Computed values

compound & symmetry & system & functional & remark & result \\
\hline
Sc-terminated ScSi(010) with one Si atom 0.4 Å below the surface replaced by O & - & axes c < a < b, O relaxes off the site & rev-vdW-DF2 & this method missed its lab check on pure metals; metastable, as a structure with a displaced host atom lies lower & O-for-Si substitutional energy with μ(O) = E(H2O, gas) − E(H2, gas) and μ(Si) = E(solid Si) per atom -0.52 eV; energy of the impurity at this site relative to the same kind of site 5.4 Å deep (negative means more stable here) -0.59 eV \\
Ta4N5 & I4/m & Al-for-N substitution (AlN), most stable of the symmetry-inequivalent sites, chemical-potential limits from the pure elements or the onset of spontaneous vacancies, other compounds neglected & DFT (r2SCAN) & not checked against measurements & E_sol(Al), Ta-rich, μ_Al = E_bulk(Al) 0.79 eV; E_sol(Al), N-rich, μ_Al = E_bulk(Al) 2.36 eV \\